DFT results

wurtzite AlN (P63mc), -2.4% biaxial strain in the (10-10) plane, other dimensions held by r2SCAN+D3(BJ) -> harmonic average of the effective mass of holes over crystal directions 0.703 m0, energy relative to the unstrained structure 19.55 meV per atom, mean in-plane normal stress in the tension-positive convention -13.24 GPa
ordered AlAs₀.₂₅Sb₀.₇₅ (I4̄2m, #121) by revPBE -> harmonic average of the effective mass of holes over crystal directions 0.196 m0
Cs2SnZnBr6 (I4/m) by PBE+D3 (remark: doubtful) -> harmonic average of the effective mass of holes over crystal directions 0.592 m0
ordered Hf₀.₅Ti₀.₅S₃, 2D sheet, -1% biaxial strain in its plane by GGA-PBEsol -> harmonic average of the effective mass of holes over crystal directions 0.390 m0, energy relative to the unstrained structure 2.299 meV per atom, average in-plane stress σ2D (+ tensile, − compressive) -1.440 N/m